Formula, Symmetry, Method, Remark, Electron effective mass [m_e]
orthorhombic AlGaIn₆Sb₈, Amm2, DFT-r2SCAN, doubtful: the gap is so narrow that the bands may be inverted, 0.02